First-principles data

Crystal, Functional, Remark, Result
AuPb₂ on Ge (111), r2SCAN with HSE06 band edges, this method failed its lab check, electron Schottky barrier 0.69 eV; hole Schottky barrier -0.04 eV
VSi₂ on AlGaN₂ (0001), r²SCAN, -, specific interfacial energy 1.20 J m-2
film of Sr (111) on ThO₂ (110) (fluorite type), r2SCAN+rVV10 with HSE06 band edges, -, electron Schottky barrier 1.36 eV
film of Pt (001) on TiSi₂ (001) (C49 structure), r2SCAN+rVV10, this method failed its lab check, interfacial cleavage energy 5.10 J m-2; work of adhesion (capped at twice the metal surface energy) 5.00 J m-2; contact angle θ 0 degrees